InGaZnO4 in a low-density amorphous state at 5.24 g/cm³, O atom (bonded to 4 In and 1 Zn; to 4 In without the defect; 2.81 Å from the defect) at an O vacancy holding one H (charge -1; as H on metal; the missing O was bonded to 1 In and 2 Zn; nearest metals Zn at 1.9 Å, In at 2.4 Å, Zn at 2.8 Å, Ga at 3.2 Å and Ga at 3.4 Å) | LAK on r2SCAN geometries (remark: such values missed their lab check; a learned potential made the glass; metals trap two of the electrons, and in HSE06 such forms are almost never as stable as charge +1) | ¹⁷O quadrupolar coupling constant C_Q 1.07 MHz